crystal & symmetry & functional & remark & ΔE vs. P21/c order [meV per atom] \\
\hline
orthorhombic TiTaO4 & Pnc2 & DFT-r2SCAN & doubtful & 5.872 \\
monoclinic ScNb2O6 & P21 & optB88-vdW & doubtful: it includes the strain energy of another functional's geometry & 2.858 \\